r2SCAN predicts that ScRbCl₂F₂ [P4/mmm, #123] (spin-paired calculation) has a density of 2.85 g/cm³ and a cohesive energy of 4.74 eV/atom.
r2SCAN gives Ti₂Zr₃Si₃ [P6₃/mcm, #193] a density of 5.38 g/cm³, an energy above competing phases of -3 meV/atom, a cohesive energy of 5.95 eV/atom and a states at Fermi level of 0.43 per eV per atom.
r2SCAN predicts that MoMgO₃ [P1̄, #2] has a density of 5.27 g/cm³ and an energy above competing phases of 45 meV/atom.
r2SCAN+rVV10 predicts that NbAsS₂ [R3̄m, #166] has a density of 4.73 g/cm³, an energy above competing phases of 16 meV/atom, a cohesive energy of 4.90 eV/atom and a states at Fermi level of 0.40 per eV per atom.